{"formula": "Sr2ZnSnN", "sg": "P21/m", "xc": "r2SCAN+rVV10", "DOS at the Fermi level [per eV per atom]": 0.41}
{"formula": "LaCeVN4", "sg": "Cmcm", "xc": "r2SCAN", "DOS at the Fermi level [per eV per atom]": 0.079}
{"formula": "Ni2Nb9S6", "sg": "P-62m", "xc": "r2SCAN", "DOS at the Fermi level [per eV per atom]": 0.39}
{"formula": "Sc5As2P2", "sg": "Cmce", "xc": "r2SCAN", "DOS at the Fermi level [per eV per atom]": 0.72}
{"formula": "ScZr14Ta", "sg": "Amm2", "xc": "r2SCAN", "DOS at the Fermi level [per eV per atom]": 1.16}
{"formula": "BaRhPtIn2", "sg": "P4/nmm", "xc": "r2SCAN", "DOS at the Fermi level [per eV per atom]": 0.45}
{"formula": "Ti5Zn2", "sg": "C2/m", "xc": "r2SCAN", "DOS at the Fermi level [per eV per atom]": 0.83}
{"formula": "Y3IrGa3Si2", "sg": "P-62m", "xc": "r2SCAN", "DOS at the Fermi level [per eV per atom]": 0.22}
{"formula": "YZr4S8", "sg": "R-3m", "xc": "r2SCAN", "DOS at the Fermi level [per eV per atom]": 0.32}
{"formula": "Nb2MoRu", "sg": "P4/mmm", "xc": "r2SCAN", "DOS at the Fermi level [per eV per atom]": 0.35}
{"formula": "Mg4Pd15Te", "sg": "P4/mmm", "xc": "r2SCAN", "DOS at the Fermi level [per eV per atom]": 0.82}
{"formula": "Y2Pt4AuGe3", "sg": "P-4m2", "xc": "r2SCAN", "DOS at the Fermi level [per eV per atom]": 0.56}
{"formula": "Ag12Zn3Ga", "sg": "P4/mmm", "xc": "r2SCAN", "DOS at the Fermi level [per eV per atom]": 0.27}
{"formula": "Y2Ge5", "sg": "Pmmn", "xc": "r2SCAN", "DOS at the Fermi level [per eV per atom]": 0.33}
{"formula": "MgPtAl2", "sg": "Cmcm", "xc": "r2SCAN", "DOS at the Fermi level [per eV per atom]": 0.32}
{"formula": "Tb4ZrAl15", "sg": "R-3m", "xc": "r2SCAN", "DOS at the Fermi level [per eV per atom]": 0.26}